Simulation summary

Mn3Sb2As (Cmcm)
functional: r2SCAN meta-GGA
magnetic moment per atom: 1.85 μ_B/atom

UNpMoB6 (Pbam)
functional: r2SCAN meta-GGA
calculated bandgap energy: 0.00 eV